Computed values

crystal, system, theory, remark, -1/-2 CTL referenced to the 4H-SiC VBM [eV]
vacancy on the C site near the SiO2-on-4H-SiC(11-20) interface, "0.7 Å into the 4H-SiC from interface 1, at a site bonded to 4 Si", TASK, one site in one model; includes a wider rearrangement of the stack; the same calculation in HSE06 missed its lab check, 2.79